First-principles data

When cubic ordered K$_{0.75}$Na$_{2.25}$Bi in Pm-3m, No. 221 is calculated with a learned potential, quasi-harmonic to first order, on a structure that the potential relaxed and DFT didn't, the average linear thermal expansion coefficient at 300 K (machine-learning potential) is 44.6 10⁻⁶/K, the MLIP-predicted mode-averaged Gruneisen parameter at T = 300 K is 1.81, the constant-volume temperature derivative of pressure at 300 K from a machine-learned force field is 2.48 MPa/K, the axial thermal expansivity along a at T = 300 K using a machine-learned force field is 44.6 10⁻⁶/K, the b-axis CTE at 300 K (ML potential) is 44.6 10⁻⁶/K and the axial thermal expansivity (1/c)(dc/dT) at 300 K from an ML potential is 44.6 10⁻⁶/K. We ran a learned potential, quasi-harmonic to first order, on a structure that the potential relaxed and DFT didn't on CdAl6SiSb8 in P-42m and found that its average linear thermal expansion coefficient at 300 K (machine-learning potential) is 4.5 10⁻⁶/K, its MLIP-predicted mean CLTE, 300 K to 1000 K is 5.2 10⁻⁶/K, its MLIP-predicted mode-averaged Gruneisen parameter at T = 300 K is 0.60, its constant-volume temperature derivative of pressure at 300 K from a machine-learned force field is 0.78 MPa/K, its axial thermal expansivity along a at T = 300 K using a machine-learned force field is 4.5 10⁻⁶/K and its b-axis CTE at 300 K (ML potential) is 4.5 10⁻⁶/K.